CoPtSi4 (#166)
functional: SevenNet-l3i5 (machine-learned potential)
V/N: 14.2 Å^3/atom

GdOs2B2 (Fddd)
functional: PBE+U
cell length a: 6.704 angstrom
cell parameter along the b axis: 9.012 angstrom
c-axis lattice parameter: 9.889 angstrom

Nb2Pd3S8 (#55), -1.5% biaxial strain in the (001) plane
functional: DFT-PBE
longest center-to-vertex distance in the Pd coordination polyhedron: 2.515 angstrom
εzz (z normal to the (001) plane): 0.244 %

ordered AlSb0.25As0.75 (#156)
functional: DFT (LDA)
polycrystalline transverse sound velocity: 3.103 km/s
Debye temperature from elastic constants: 357.3 K

Mg2TlAlCl8 (Cmmm)
functional: PBE+D3
electron effective mass m*: 0.64 m_e

Ga2AlP2N (P3m1)
functional: DFT-PBEsol
V/N: 17.1 Å^3/atom

Al2GaN3 (#21), +3% biaxial strain in the (100) plane, other dimensions held
functional: DFT-r2SCAN
reciprocal of the direction-averaged inverse hole effective mass: 0.596 m_e
E_strained − E_unstrained: 25.98 meV/atom
half-trace of the in-plane stress tensor (compression negative): 12.31 GPa

2H-SiC (P63mc)
functional: MACE-MPA-0 (machine-learned potential)
lowest optical phonon frequency at Γ (imaginary shown as negative): 260.6 cm^-1

GeO8SiW2 (#35)
functional: optB86b-vdW
V/N: 10.0 Å^3/atom

Al2Li3 (#166), +3.6% biaxial strain in the (11-20) plane
functional: DFT-r2SCAN
near-Fermi-level density of states (DOS, window half-width ≈ 0.2 eV): 0.188 states/eV per atom
E_strained − E_unstrained: 11.50 meV/atom
half-trace of the in-plane stress tensor (compression negative): 3.217 GPa

BC2N (#17)
functional: HSE06@PBE
computed minimum direct band gap: 3.357 eV

CaNTe3 (R-3)
functional: PBE+D3(BJ)
cell length a: 6.731 angstrom
c-axis lattice parameter: 21.20 angstrom
theoretical density: 5.232 g cm⁻³
average nearest-neighbour interatomic distance: 2.287 angstrom